DFT results

At the r2SCAN on r2SCAN+rVV10 geometries level, WS2 (2H polytype, P63/mmc) containing 3.7×10²⁰ Nb atoms per cm³ on 2% of its W lattice sites (bulk layered solid, periodic dopant array in the neutral charge state, lattice constrained to that of the undoped solid (r2SCAN+rVV10)) (remark: not checked against measurements) shows a (E_VBM − EF)_SOC − (E_VBM − EF)_noSOC for the rigid-band pristine host with the same number of holes of -0.001 eV. According to r2SCAN-D4//ωB97X-D3(BJ), the gas-phase ion-pair formation e⁻ + VMe4 → VMe3⁺ (rearranged) + CH3⁻ + e⁻ (remark: not checked against measurements) has a thermodynamic threshold (T = 0 K) of 9.20 eV. At the LAK on r2SCAN geometries level, a Ga atom (bonded to 5 O; 3.12 Å from the defect) at interstitial H (charge -1; as a hydroxyl; nearest metals Ga at 2.5 Å, Ga at 2.5 Å, Ga at 2.5 Å, In at 2.5 Å and Ga at 3.1 Å) in amorphous indium-gallium oxide (1:1 In:Ga) (remark: such values missed their lab check; a learned potential made the glass; metals trap two of the electrons, and in HSE06 such forms are almost never as stable as charge +1; includes a lasting rearrangement of the glass) shows a ⁷¹Ga quadrupole coupling C_Q (eQV_zz/h) of -13.6 MHz. According to r2SCAN meta-GGA, a Zn atom (bonded to 5 O; 3.77 Å from the defect) at an O vacancy (charge +2; the missing O was bonded to 2 In and 2 Zn; nearest metals In at 2.2 Å, Zn at 2.3 Å, Zn at 2.4 Å, In at 2.5 Å and In at 3.4 Å) in a-In–Ga–Zn–O with cation ratio In:Ga:Zn = 4:2:3 (remark: not checked against measurements; a learned potential made the glass; without the cell's charged background, about 0.2 eV higher per unit of positive charge; with the core hole its sign may differ) has an initial-state Zn 1s core-level binding energy shift relative to the Zn average in the defect-free film of 0.04 eV and a Zn 1s binding energy shift in the initial-state approximation, relative to the same atom without the defect of 0.15 eV. At the RPBE on rescaled r2SCAN geometries level, a free-standing 1.3 nm thick (0001) film of hexagonal tantalum nitride (space group No. 187) (9-layer slab, Ta-terminated on both sides) (remark: functionals differ widely on its moments) shows a g(EF), electronic density of states per atom at the Fermi level of 0.371 states/(eV atom). According to r2SCAN meta-GGA, Si3Ge (P-4m2) at a substitutional Bi doping level of 1.5×10²¹/cm³ (12.5% of Ge positions) (chemically ordered alloy, periodic neutral impurities, r2SCAN lattice of the undoped host, spin-orbit coupling neglected) (remark: the same calculation in HSE06 missed its lab check) has a calculated Δ(EC − EV) on doping for the host-like band edges of -0.319 eV. According to HSE06 hybrid DFT, a defect pair of H at an interstitial site and a substitutional Ge impurity at the Ga site in wurtzite gallium nitride (lowest-energy configuration for each charge state) (remark: not checked against measurements) has a formation energy change ΔE_form of the defect in charge state 0 for a -1.5% hydrostatic change in cell volume of 34 meV, a formation energy change ΔE_form of the defect in charge state 0 for a +1.5% hydrostatic change in cell volume of -33 meV, a strain-induced shift in formation energy under -2% in-plane biaxial strain on (001), charge state q = 0 of 0 meV, a strain-induced shift in formation energy under +2% in-plane biaxial strain on (001), charge state q = 0 of -8 meV, a formation enthalpy change of the defect in charge state 0 with uniaxial loading along [100] to -1% strain, preferred orientation of -7 meV and a formation enthalpy change of the defect in charge state 0 with uniaxial loading along [100] to +1% strain, preferred orientation of -16 meV. At the HSE06 at r2SCAN's lattice level, H at an interstitial site in monoclinic HZO (space group No. 7) (polar orthorhombic phase, Hf and Zr in alternate (001) planes, charge +1, C1 symmetry, local vibrational mode: the 2nd highest of 3, a bend or wag of H across its bond to O) shows a harmonic frequency ω of 972 cm-1. At the optB88-vdW//r2SCAN+rVV10 level, the reaction [C5H7O2]* + WCl5 → Cl* + [C5H7O2]WCl4 at a full inhibitor layer of acetylacetone (enol) (bound by Hacac + OH* → C5H7O2* + H2O; 3.6 per nm²) on a-Al2O3 (7.2 OH/nm²) (supercell area of 1.11 nm²) (remark: not checked against measurements; from a constrained structure, not a true saddle; one patch of a glass that a learned potential made; the slab has a lower form; the true top may be higher) shows a transition-state energy referenced to the reactants at infinite separation of 2.28 eV and a surface reaction barrier starting from the adsorbed state of 3.19 eV. At the RPBE + Boltzmann transport with electron-phonon scattering level, cubic rubidium (space group No. 229) (remark: the same calculation in r2SCAN missed its lab check on Hall coefficients for a constant mean free path) shows an ordinary low-field Hall coefficient RH at 295 K (negative for electrons) of -6.15 ×10⁻¹⁰ m³/C and a phonon-limited Hall mobility μH at 295 K of 39 cm2/V·s. According to binary-encounter-Bethe (BEB) theory on Hartree-Fock orbitals with an ωB97M-V threshold, gaseous BEt2 (name: diethylboron) (remark: not checked against measurements) has an electron-impact total ionization cross section (TICS) at 50 eV of 12.7 Å², an electron-impact total ionization cross section (TICS) at 70 eV of 13.4 Å², an electron-impact total ionization cross section (TICS) at 100 eV of 12.9 Å², an electron-impact total ionization cross section (TICS) at 200 eV of 10.1 Å², an electron-impact total ionization cross section (TICS) at 500 eV of 5.84 Å² and an electron-impact total ionization cross section (TICS) at 1000 eV of 3.52 Å². According to r2SCAN meta-GGA, an In atom (bonded to 5 O and 1 H; to 5 O without the defect; 2.21 Å from the defect) at interstitial H (charge -1; as H on metal; nearest metals Ga at 1.6 Å, In at 2.2 Å, Zn at 3.5 Å, Zn at 3.8 Å and In at 4.0 Å) in low-density amorphous structure of InGaZnO4 at 4.75 grams per cubic centimetre (remark: not checked against measurements; a learned potential made the glass; usually not the lowest form at this charge; without the cell's charged background, about 0.2 eV higher per unit of positive charge; with the core hole its sign may differ) has an initial-state In 1s core-level binding energy shift relative to the In average in the defect-free film of -0.53 eV and an In 1s binding energy shift in the initial-state approximation, relative to the same atom without the defect of -0.26 eV.